DFT results

formula  space group  method  EFG tensor eigenvalue V_zz for La [×10²¹ V/m²]  asymmetry parameter of the electric field gradient at La  absolute value of eQV_zz/h at the lanthanum nucleus [MHz]  highest NQR transition frequency for La [MHz]  EFG tensor eigenvalue V_zz for Rh [×10²¹ V/m²]  asymmetry parameter of the electric field gradient at Rh
La3RhSn5  P-62m, hexagonal  DFT (r2SCAN)  2.10  0.23  10.5  2.23  1.03  0.00